Formula & Case & Functional & Remark & Ground-state intrinsic atomic orbital charge q_IAO of Si [e] \\
\hline
SiO2-on-Si3N4 structure & Si atom (bonded to 4 N at 1.79 to 1.88 Å and 1 Si at 2.40 Å; bonded to the added Si; 6.2 Å into the amorphous Si3N4 from the other interface) at interstitial Si (charge 0; 6.6 Å into the amorphous Si3N4 from the interface) in a stack & DFT-HSE06 & one small model of the interface; includes a wider rearrangement of the stack; a bond of the stack has broken & 1.21 \\
HfO2 on Si(001) & Si atom (bonded to 1 P at 2.20 Å and 3 Si at 2.37 to 2.42 Å; bonded to the added P; 1.6 Å into the Si from the interface) at a Si dangling bond (backed by two Si and one O) with P in place of the Si (charge -2; 0.4 Å into the Si from the interface) in a stack & DFT-HSE06 & one small model of the interface; includes a wider rearrangement of the stack & 0.07 \\
Si4O5N2/Si(001) interface & Si atom (bonded to 1 H at 1.47 Å, 2 O at 1.64 to 1.68 Å and 1 N at 1.76 Å; bonded to the added H; 1.7 Å into the amorphous Si4O5N2 from the interface) at an O vacancy with added H (charge 0; spin moment 1 μB; 0.3 Å into the amorphous Si4O5N2 from the interface) in a stack & DFT-HSE06 & one small model of the interface & 1.49 \\
orthorhombic HfO2(100)/amorphous SiO2 stack & Si atom (bonded to 4 O at 1.60 to 1.65 Å; 3.1 Å from the defect's centre; 1.7 Å into the amorphous SiO2 from the interface) at interstitial H (charge -1; 1.1 Å into the orthorhombic HfO2 from the interface) in a stack & DFT-HSE06 & one small model of the interface & 1.78 \\
La-doped HfO2/SiO2 on Si(001) & Si atom (bonded to 3 O at 1.56 to 1.66 Å and 1 F at 1.66 Å; bonded to the added F; 0.6 Å into the amorphous HfO2 from the SiO2/HfO2 interface nearest the channel's upper face) at an O vacancy with added F (charge +1; at the SiO2/HfO2 interface nearest the channel's upper face) in a stack & DFT-HSE06 & one small model of the interface & 1.80 \\
orthorhombic Hf0.5Zr0.5O2(100) on amorphous SiO2 & Si atom (bonded to 1 H at 1.57 Å, 2 O at 1.61 to 1.67 Å and 1 Zr at 2.83 Å; bonded to the added H; 0.2 Å into the amorphous SiO2 from the interface) at an O vacancy with added H (charge -1; 0.3 Å into the amorphous SiO2 from the interface) in a stack & DFT-HSE06 & one small model of the interface; the alloy is an ordered stand-in; atoms move off their sites & 0.88 \\
Si3N4 on the polar faces of GaN & Si atom (bonded to 2 N at 1.76 to 1.77 Å and 2 Si at 2.41 to 2.48 Å; 1.8 Å from the defect's centre; 4.5 Å into the amorphous Si3N4 from the interface at the Ga face (0001) of GaN) at an N vacancy (charge -1; 5.1 Å into the amorphous Si3N4 from the interface at the Ga face (0001) of GaN) in a stack & DFT-HSE06 & one small model of the interface; includes a wider rearrangement of the stack; atoms move off their sites; a lower structure may be missing & 0.60 \\
Si3N4 on the polar faces of Al0.25Ga0.75N & Si atom (bonded to 4 N at 1.73 to 1.80 Å; 1.8 Å from the defect's centre; 1.2 Å into the amorphous Si3N4 from the interface at the N face (000-1) of Al0.25Ga0.75N) at an N dangling bond (backed by two Ga and one Al) (charge +1; 0.6 Å into the Al0.25Ga0.75N from the interface at the N face (000-1) of Al0.25Ga0.75N) in a stack & DFT-HSE06 & one small model of the interface; the defect has rebonded away from its first site & 1.47 \\
HfO2 film on the In-terminated InAs(001) substrate & added Si atom (bonded to 2 O at 1.67 to 1.68 Å and 1 As at 2.42 Å; 0.1 Å into the InAs from the interface) at an In dangling bond (backed by two As and one O) with Si in place of the In (charge +1; spin moment 1 μB; 0.1 Å into the InAs from the interface) in a stack & DFT-HSE06 & one small model of the interface & 0.97 \\
ZrO2/SiO2 on Si(001) & Si atom (bonded to 1 H at 1.60 Å and 3 Si at 2.33 to 2.35 Å; bonded to the added H; 6.9 Å into the Si from the Si/SiO2 interface at the channel's lower face) at interstitial H (charge +1; 7.8 Å into the Si from the Si/SiO2 interface at the channel's lower face) in a stack & DFT-HSE06 & one small model of the interface & 0.22 \\
Al2O3 on Si(001) & Si atom (bonded to 1 O at 1.81 Å and 2 Si at 2.33 Å; 0.0 Å from the defect's centre; 0.6 Å into the Si from the interface) at a Si dangling bond (backed by two Si and one O) (charge -1; 0.6 Å into the Si from the interface) in a stack & DFT-HSE06 & one small model of the interface & 0.21 \\
SiO2/4H-SiC(1-100) stack & Si atom (bonded to 3 C at 1.81 to 1.86 Å and 1 Si at 2.37 Å; bonded to the added Si; 1.3 Å into the 4H-SiC from the interface) at Si on C's site (charge +1; spin moment 1 μB; 0.3 Å into the amorphous SiO2 from the interface) in a stack & DFT-HSE06 & one small model of the interface & 0.87 \\
fully strained Si0.5Ge0.5 on Si(001) & Si atom (bonded to 2 Si at 2.36 to 2.50 Å and 1 Ge at 2.40 Å; 2.0 Å from the defect's centre; 3.5 Å into the Si0.5Ge0.5 from the interface) at a Si vacancy (charge 0; 4.9 Å into the Si0.5Ge0.5 from the interface) in a stack & DFT-HSE06 & one small model of the interface & 0.01 \\